CdGaON [Pca21], Na on Cd's site
functional: the study of a defect (r2SCAN, along one configuration coordinate)
defect luminescence FWHM at 300 K: 0.44 eV
Huang-Rhys factor of the defect: 10.1

orthorhombic HoNi5Si2 [Immm]
functional: r²SCAN
crystallographic density Dx: 8.23 g/cm^3
E_compound − E_competing phases: 39 meV/atom
density of states at the Fermi energy: 0.47 per eV per atom

Ti2VC2 [R-3m]
functional: r²SCAN
remark: the magnetic order is undecided
maximum on-site magnetic moment: 0.15 μ_B
net magnetization: 0.14 T
absolute DOS spin polarization at EF: 17 %
FM stabilisation energy against the most favourable competing order: 3 meV per magnetic atom

tetragonal Pd7SnSb2 [I4/mmm], (103) facet
functional: r²SCAN
γ_surf: 1.07 J/m2

trigonal ZrNb3In2C2 [P3m1]
functional: r²SCAN
net spin moment: 0.00 μ_B/atom

orthorhombic Sc3P2 [Pnma]
functional: r2SCAN+rVV10
V/N: 18.8 Å^3/atom

orthorhombic La2SnTe [Cmcm]
functional: r²SCAN
K0: 56 GPa

monoclinic Sr2GaSnN [P21/m]
functional: r2SCAN+rVV10
net spin moment: 0.00 μ_B/atom

Ba4In6O13 [Iba2]
functional: r²SCAN
crystallographic density Dx: 6.61 g/cm^3
E_compound − E_competing phases: 32 meV/atom
crystal binding energy relative to isolated atoms: 4.78 eV atom⁻¹

tetragonal PmAgGa3 [I-4m2]
functional: r2SCAN+rVV10
elongation ratio of the Wulff shape: 1
flatness of the crystal's equilibrium form: 1.06
Wulff area ratio A_{hkl}/A_total for the dominant form: 39 %
average surface energy γ_avg of the Wulff particle: 1.29 J/m2
formation energy of a 5-nanometer particle: -0.353 eV atom⁻¹
particle sphericity from the Wulff construction: 0.95

MgTiN2 [R-3m]
functional: r²SCAN
formation energy of the most stable exchange antisite pair: 0.51 eV

monoclinic Ti5Al2 [C2/m]
functional: r²SCAN
net spin moment: 0.00 μ_B/atom